{"formula": "monoclinic Cd2Rb2S4Sr", "sg": "C2/m, no. 12", "xc": "PET-OMat-S+D3(BJ) (machine-learned potential)", "volume [Å^3/atom]": 28}
{"formula": "cubic GaRh7", "sg": "Fm-3m, no. 225", "xc": "MS-B86bl", "remark": "doubtful: it includes the strain energy of another functional's geometry", "formation energy per atom [eV atom⁻¹]": -0.2}
{"formula": "tetragonal Al3Cu2Nb", "sg": "P4/mmm, no. 123", "case": "fixed NbPd2Al3 cell", "xc": "LDA", "density of states within about 0.2 eV of the Fermi energy [states/eV per atom]": 0.418}
{"formula": "orthorhombic As2B4PSb", "sg": "Pmm2, no. 25", "xc": "HSE06", "effective mass of electrons [m_0]": 0.29}
{"formula": "monoclinic AcK2LuSe4", "sg": "P2/m, no. 10", "xc": "MACE-MPA-0 (machine-learned potential)", "formation energy per atom [eV atom⁻¹]": -1.8}
{"formula": "VNbWC3", "sg": "I4mm", "xc": "PET-MAD-S 1.6 (machine-learned potential)", "volume [Å^3/atom]": 10}
{"formula": "TiCo2Si", "sg": "Fm-3m", "xc": "PBEsol", "lowest zone-center optical phonon frequency (negative if imaginary) [cm-1]": 225.0}
{"formula": "Al3NP2", "sg": "P3m1", "xc": "PBEsol", "lowest zone-center optical phonon frequency (negative if imaginary) [cm-1]": 86.74}
{"formula": "Ag5In", "sg": "P-62m", "xc": "r2SCAN", "volume [Å^3/atom]": 18}
{"formula": "Sr3Sb2O8", "sg": "R-3m", "xc": "PET-OMAD-S (machine-learned potential)", "remark": "without LO-TO splitting", "highest-frequency Γ mode without LO–TO splitting [cm-1]": 791}
{"formula": "orthorhombic HfMo2Si6", "sg": "C222, no. 21", "xc": "MS2", "formation energy per atom [eV atom⁻¹]": -0.3}
{"formula": "tetragonal S3Sn2Sr", "sg": "I4/mmm, no. 139", "case": "fixed CaSn2S3 cell", "xc": "HSE06", "remark": "doubtful", "calculated energy band gap [eV]": 0.2}
{"formula": "monoclinic Cd3PbS2Se2", "sg": "C2, no. 5", "xc": "SevenNet-0+D3(BJ) (machine-learned potential)", "formation energy per atom [eV atom⁻¹]": -0.6}
{"formula": "rhombohedral MgSeTe3Zn3", "sg": "R3m, no. 160", "xc": "PBEsol", "lowest zone-center optical phonon frequency (negative if imaginary) [cm-1]": 31.14, "⟨ε_∞⟩": 7.790, "directionally averaged long-wavelength refractive index": 2.791}
{"formula": "TiV3", "sg": "Fm-3m", "xc": "OFR2", "formation energy per atom [eV atom⁻¹]": 0.1}
{"formula": "Ra2LaSbO6", "sg": "R-3", "xc": "PET-MAD-S 1.6 (machine-learned potential)", "stiffness matrix element C44 [GPa]": 69.75, "VRH Poisson's ratio": 0.313, "isotropic aggregate V_P [km s⁻¹]": 4.861, "transverse wave speed c_T in a polycrystalline solid [km s⁻¹]": 2.535, "elastic Debye temperature θ_D [K]": 329.6}
{"formula": "orthorhombic BaO4Sr", "sg": "Pmmn, no. 59", "case": "periodic 2/2 multilayer", "xc": "r2SCAN", "total (electronic + ionic) dielectric constant": 10}
{"formula": "orthorhombic AlCsSSe", "sg": "Ama2, no. 40", "case": "[001] axis strained by +1%, remaining dimensions unchanged", "xc": "PBEsol", "total (electronic + ionic) dielectric constant": 8}
{"formula": "hexagonal AlLaSn", "sg": "P6_3/mmc, no. 194", "xc": "optB88-vdW", "remark": "doubtful", "density of states within about 0.2 eV of the Fermi energy [states/eV per atom]": 0.218}
{"formula": "tetragonal PdRh2Zn", "sg": "I-4m2, no. 119", "xc": "LDA", "volume [Å^3/atom]": 13}
{"formula": "cubic AgPd3", "sg": "Pm-3m, no. 221", "case": "-2.25% (001) biaxial strain", "xc": "r2SCAN", "remark": "doubtful", "mean Fermi velocity ⟨v_F⟩ [10⁵ m/s]": 3.120, "E_strain [meV atom⁻¹]": 8.437}
{"formula": "cubic K2PRb", "sg": "Fm-3m, no. 225", "xc": "vdW-DF3-opt1", "volume [Å^3/atom]": 31}
{"formula": "BaSiP2O8", "sg": "C2/m", "xc": "BEEF-vdW", "lowest zone-center optical phonon frequency (negative if imaginary) [cm-1]": 82.39}
{"formula": "trigonal CdS3Zn2", "sg": "P3m1, no. 156", "xc": "GLLB-SC", "effective mass of electrons [m_0]": 0.19}